First-principles data

Crystal, System, Functional, Remark, Result
Pca2₁ ZrO₂ with Al on 6.25% and Ta on 6.25% of the cation sites, "(001) film at -2% biaxial strain, one quasi-random Zr28Al2Ta2O64 cell, uniform polarization reversal with oxygen crossing the cation planes, through Pbcm", HSE06 on r²SCAN+rVV10 geometries, -, computed energy band gap (at the transition state) 5.05 eV
an antiparallel bilayer of CdI2-type ZnBr2 on GaSe in AbbA BaC stacking, "sites lettered from the bottom, anions in capitals, strained to a common lattice", r²SCAN+rVV10, not checked against measurements, computed energy band gap 2.44 eV
anatase TiO2 with 1 Y for Ti and 1 P for Ti in 16 formula units, "lowest arrangement found, stress-free, space group Pm", DD-PBE0 on r²SCAN+rVV10 geometries, not checked against measurements, computed energy band gap 3.62 eV
"CaTiO₃ in the perovskite structure with 6 Ba and 6 Hf substituting for Ca and Ti, respectively, per 8 f.u.", "one quasi-random cell, stress-free, space group P1", DD-PBE0 on r²SCAN+rVV10 geometries, not checked against measurements, computed energy band gap 4.89 eV
(111) superlattice composed of the perovskites CaTiO₃ and CaZrO₃, "2 and 2 cation planes in turn, stress-free, space group Pc", DD-PBE0 on r²SCAN+rVV10 geometries, not checked against measurements, computed energy band gap 4.57 eV
Ce-alloyed polar Pca2₁ ZrO₂ with Ce on 12.5% of cation sites, "(111) film at +2% biaxial strain, one quasi-random Zr28Ce4O64 cell, uniform polarization reversal with oxygen crossing the cation planes, through Pbcm", HSE06 on r²SCAN+rVV10 geometries, -, computed energy band gap (at the transition state) 3.69 eV
"O-deficient, Ho-doped monoclinic HfO₂ (P21/c), 6.25% of cation sites holding Ho and 1.56% of O sites empty for charge neutrality", "stress-free, one quasi-random Hf30Ho2O63 cell", r2SCAN meta-GGA, not checked against measurements; 4f levels left out, computed energy band gap (counting any defect levels) 4.30 eV
antipolar orthorhombic (Pbca) ZrO2 with Nd on 6.25% of the cation sites and compensating vacancies on 1.56% of the O sites, "clamped to the polar phase's (001) plane at 0% biaxial strain, in its own lowest orientation, one quasi-random Zr30Nd2O63 cell", HSE06 on r²SCAN+rVV10 geometries, not checked against measurements; 4f levels left out, computed energy band gap (counting any defect levels) 4.95 eV